Calculated properties

cubic double perovskite Sr$_2$AlSbO$_6$, neutral vacancy on the Sr sublattice, 40-atom cell
functional: PBEsol
mean outward shift of the defect site's first shell of neighbours: 0.098 Å
largest shift of a host atom: 0.099 Å

Cu$_3$TeS$_3$F in #160, neutral Cu-on-S antisite defect, 32-atom cell
functional: PBEsol
mean outward shift of the defect site's first shell of neighbours: -0.017 Å
largest shift of a host atom: 1.108 Å

BaRh$_2$P$_2$ in #139, neutral vacancy on the Ba sublattice, 25-atom cell
functional: r2SCAN
mean outward shift of the defect site's first shell of neighbours: -0.035 Å
largest shift of a host atom: 0.241 Å

AgCu4F8 in C2/m, neutral F vacancy (site 1 of 3), 26-atom cell
functional: r2SCAN
mean outward shift of the defect site's first shell of neighbours: -0.176 Å
largest shift of a host atom: 1.408 Å

Ti2Cr2GaS8 in Imm2, neutral Ti vacancy, 26-atom cell
functional: r2SCAN
mean outward shift of the defect site's first shell of neighbours: -0.014 Å
largest shift of a host atom: 0.130 Å

monoclinic PbSeO$_4$, neutral vacancy on the O sublattice (site 3 of 4), 24-atom cell
functional: HSE06
mean outward shift of the defect site's first shell of neighbours: -0.203 Å
largest shift of a host atom: 0.515 Å

Ti$_4$InSnC$_2$ in #187, neutral vacancy on the Sn sublattice, 32-atom cell
functional: r2SCAN
mean outward shift of the defect site's first shell of neighbours: 0.002 Å
largest shift of a host atom: 0.032 Å

TiTaPt$_2$Al$_4$ in #25, neutral vacancy on the Ti sublattice, 32-atom cell
functional: r2SCAN
mean outward shift of the defect site's first shell of neighbours: -0.066 Å
largest shift of a host atom: 0.271 Å

SrCaO2 in P4/mmm, neutral O vacancy (next to 4 Ca and 2 Sr), 32-atom cell
functional: r2SCAN
mean outward shift of the defect site's first shell of neighbours: 0.072 Å
largest shift of a host atom: 0.108 Å

GeNb$_2$SiSb$_2$ in #115, neutral Nb-on-Sb antisite defect, 24-atom cell
functional: r2SCAN
mean outward shift of the defect site's first shell of neighbours: -0.037 Å
largest shift of a host atom: 0.065 Å

InAlB$_2$N$_4$ in #6, neutral Al-on-In antisite defect, 32-atom cell
functional: r2SCAN
mean outward shift of the defect site's first shell of neighbours: -0.182 Å
largest shift of a host atom: 0.218 Å

ScTaAl$_4$ in #216, neutral vacancy on the Sc sublattice, 24-atom cell
functional: r2SCAN
mean outward shift of the defect site's first shell of neighbours: -0.004 Å
largest shift of a host atom: 0.023 Å

CdHg4Se3Te2 in Cm, neutral Te vacancy (next to 2 Cd and 2 Hg), 30-atom cell
functional: r2SCAN
mean outward shift of the defect site's first shell of neighbours: -0.262 Å
largest shift of a host atom: 2.321 Å

MnCoPd$_6$ in #123, neutral vacancy on the Pd sublattice (next to 4 Mn and 8 Pd), 32-atom cell
functional: r2SCAN
mean outward shift of the defect site's first shell of neighbours: -0.039 Å
largest shift of a host atom: 0.040 Å

Sr2MnSi2O7 in P-421m, neutral Si-on-Mn antisite, 48-atom cell
functional: r2SCAN
mean outward shift of the defect site's first shell of neighbours: -0.380 Å
largest shift of a host atom: 0.491 Å

MoCu5 in R-3c, neutral Cu vacancy (next to 9 Cu and 3 Mo), 36-atom cell
functional: r2SCAN
mean outward shift of the defect site's first shell of neighbours: -0.026 Å
largest shift of a host atom: 0.164 Å

Cs$_2$Sb in #62, neutral vacancy on the Cs sublattice (11-fold site), 48-atom cell
functional: r2SCAN
mean outward shift of the defect site's first shell of neighbours: -0.130 Å
largest shift of a host atom: 0.612 Å

PtAgCuAl$_9$ in #99, neutral Pt-on-Cu antisite defect, 48-atom cell
functional: r2SCAN
mean outward shift of the defect site's first shell of neighbours: 0.021 Å
largest shift of a host atom: 0.047 Å

BaAg$_2$GaGe in #129, neutral vacancy on the Ga sublattice, 30-atom cell
functional: r2SCAN
mean outward shift of the defect site's first shell of neighbours: 0.045 Å
largest shift of a host atom: 0.279 Å

TiNbWN3 in P3m1, neutral Nb-on-Ti antisite, 24-atom cell
functional: r2SCAN
mean outward shift of the defect site's first shell of neighbours: 0.016 Å
largest shift of a host atom: 0.020 Å

Ta$_3$Mn in #223, neutral Ta-on-Mn antisite defect, 32-atom cell
functional: r2SCAN
mean outward shift of the defect site's first shell of neighbours: 0.060 Å
largest shift of a host atom: 0.060 Å

LaCu2BiO2Te2 in P4mm, neutral Te-on-Cu antisite, 32-atom cell
functional: r2SCAN
mean outward shift of the defect site's first shell of neighbours: 0.218 Å
largest shift of a host atom: 1.057 Å

GaAl$_5$As$_4$Sb$_2$ in #3, neutral vacancy on the As sublattice (site 1 of 3), 24-atom cell
functional: r2SCAN
mean outward shift of the defect site's first shell of neighbours: -0.141 Å
largest shift of a host atom: 0.505 Å

Cu2SiTe4 in I-42m, neutral Si vacancy, 35-atom cell
functional: r2SCAN
mean outward shift of the defect site's first shell of neighbours: -0.542 Å
largest shift of a host atom: 0.731 Å

Pb5Sn3Te8 in Cmmm, neutral Sn vacancy (site 2 of 2), 32-atom cell
functional: r2SCAN
mean outward shift of the defect site's first shell of neighbours: 0.079 Å
largest shift of a host atom: 0.206 Å

AuBiOS in #67, neutral Bi-on-S antisite defect, 32-atom cell
functional: PBEsol
mean outward shift of the defect site's first shell of neighbours: 0.294 Å
largest shift of a host atom: 0.349 Å

CaPtPdGa$_2$ in #129, neutral Ga-on-Pd antisite defect, 30-atom cell
functional: r2SCAN
mean outward shift of the defect site's first shell of neighbours: 0.045 Å
largest shift of a host atom: 0.063 Å

Ba$_2$Au$_3$Zn$_4$Al in #115, neutral vacancy on the Al sublattice, 40-atom cell
functional: r2SCAN
mean outward shift of the defect site's first shell of neighbours: 0.014 Å
largest shift of a host atom: 0.113 Å

RuIrCo in #107, neutral Ru-on-Ir antisite defect, 27-atom cell
functional: PBEsol
mean outward shift of the defect site's first shell of neighbours: -0.011 Å
largest shift of a host atom: 0.011 Å

Rb3As2 in C2/c, neutral Rb vacancy (14-fold site), 30-atom cell
functional: r2SCAN
mean outward shift of the defect site's first shell of neighbours: -0.060 Å
largest shift of a host atom: 0.421 Å

NaUO$_4$ in #166, neutral vacancy on the O sublattice (4-fold site), 24-atom cell
functional: PBEsol
mean outward shift of the defect site's first shell of neighbours: 0.217 Å
largest shift of a host atom: 0.658 Å

HfRh4NiZn2 in P4/mmm, neutral Zn vacancy (site 2 of 2), 32-atom cell
functional: r2SCAN
mean outward shift of the defect site's first shell of neighbours: -0.001 Å
largest shift of a host atom: 0.048 Å